Calculated properties

Compound & Case & Method & Remark & Result \\
\hline
amorphous indium gallium zinc oxide with an atomic ratio of In:Ga:Zn = 2:1:2 & hydroxyl's H at interstitial H (charge -1; with two electrons trapped on metals) & HSE06 on r²SCAN geometries & such values missed their lab check, which had only other elements; a learned potential made the glass; most sites may ionize in a larger cell; some sites aren't minima in HSE06; most sites include a lasting rearrangement of the glass; most sites are probably less stable than at charge +1 & ²H C_Q magnitude (mean of the 7 sites on O bonded to 2 In and 1 Zn) 0.226 MHz; ²H C_Q magnitude (mean of the 6 sites on O bonded to 1 In and 2 Zn) 0.260 MHz \\
amorphous In-Ga-O with In:Ga = 1:5 & H on metal at an O vacancy holding one H (charge +1) & r²SCAN & such values missed their lab check, which had only other elements; a learned potential made the glass; some sites aren't minima in HSE06; some sites include a lasting rearrangement of the glass & mean magnitude of the nuclear quadrupole coupling constant C_Q of ²H over the 6 sites bonded to 1 In and 1 Ga 0.071 MHz \\
amorphous Ga-Zn-O with Ga:Zn = 1:2 & hydroxyl's H at interstitial H (charge -1; with two electrons trapped on metals) & r²SCAN & such values missed their lab check, which had only other elements; a learned potential made the glass; some sites may ionize in a larger cell; some sites aren't minima in HSE06; most sites include a lasting rearrangement of the glass; most sites are probably less stable than at charge +1 & magnitude of the ²H NQCC C_Q, 32-site average 0.239 MHz; ²H C_Q magnitude (min. of 32 sites) 0.119 MHz; highest absolute value of C_Q(²H) across 32 sites 0.302 MHz; variability (1 SD) in the magnitude of the ²H QCC (C_Q) across 32 sites 0.057 MHz; magnitude of the ²H quadrupole coupling constant C_Q (e²qQ/h), mean of 3 sites whose O bonds to 2 Ga 0.216 MHz; ²H C_Q magnitude (mean of the 5 sites on O bonded to 1 Ga and 1 Zn) 0.256 MHz \\
amorphous InGaZnO$_4$ generated with a cooling rate of 270 K/ps & hydroxyl's H at interstitial H (charge -1; with two electrons trapped on metals) & HSE06 on r²SCAN geometries & such values missed their lab check, which had only other elements; a learned potential made the glass; some sites may ionize in a larger cell; some sites aren't minima in HSE06; most sites include a lasting rearrangement of the glass; most sites are probably less stable than at charge +1 & ²H C_Q magnitude (mean of the 6 sites on O bonded to 2 In and 1 Zn) 0.226 MHz; ²H C_Q magnitude (mean of the 5 sites on O bonded to 1 In and 2 Zn) 0.264 MHz \\
amorphous indium gallium zinc oxide with an atomic ratio of In:Ga:Zn = 4:2:3 & H on metal at an O vacancy holding two H (charge 0) & LAK on r²SCAN geometries & such values missed their lab check, which had only other elements; a learned potential made the glass & magnitude of the ²H NQCC C_Q, 12-site average 0.062 MHz; ²H C_Q magnitude (min. of 12 sites) 0.035 MHz; highest absolute value of C_Q(²H) across 12 sites 0.097 MHz; variability (1 SD) in the magnitude of the ²H QCC (C_Q) across 12 sites 0.020 MHz \\